amorphous InGaZnO4 with a low mass density of 5.24 g cm⁻³, In atom (neighbours O at 2.10, 2.21, 2.27, 2.27, 2.27 and 2.43 Å; H at 2.31 Å; nearest metal Zn at 3.01 Å; 2.31 Å from the defect) at an O vacancy holding one H (charge 0; as H on metal; the missing O was bonded to 2 In and 1 Zn; nearest metals In at 1.8 Å, In at 1.9 Å, Zn at 2.2 Å, Zn at 2.5 Å and In at 3.5 Å) by LAK on r2SCAN geometries (remark: a learned potential made the glass; this form is never the stable one in HSE06) => integrated s spin density within the atom's PAW sphere 0.006 electrons, p component of the local spin magnetization in the PAW sphere 0.003 electrons, spin-up minus spin-down d occupation in the atom's PAW sphere 0.001 electrons